Computed values

| Compound | System | Theory | Remark | Result |
|---|---|---|---|---|
| reaction RuO(tmm)* → Ru(tmm)* + O* on Ru(0001) | tmm: trimethylenemethane | harmonic transition-state theory on RPBE//rev-vdW-DF2 | the saddle has no imaginary mode on a rigid slab | log10 of the forward rate constant in s⁻¹ (200 °C) 7.0; log10 of the forward rate constant in s⁻¹ (300 °C) 8.1; log10 of the forward rate constant in s⁻¹ (400 °C) 8.8; log10 of the backward rate constant in s⁻¹ (300 °C, per site at unit coverages) 7.6 |
| reaction MoH2(EtCp)2* → MoH2(cyclo[C(CH2CH2)CHCHCHCH])(EtCp)* + H* on Mo(110) | - | harmonic transition-state theory on RPBE//rev-vdW-DF2 | it probably has a faster way to split | log10 of the forward rate constant in s⁻¹ (200 °C) 3.0; log10 of the forward rate constant in s⁻¹ (300 °C) 4.6; log10 of the forward rate constant in s⁻¹ (400 °C) 5.8; log10 of the backward rate constant in s⁻¹ (300 °C, per site at unit coverages) 3.0; log10 of the reaction probability per collision from the gas (300 °C) 0.0 |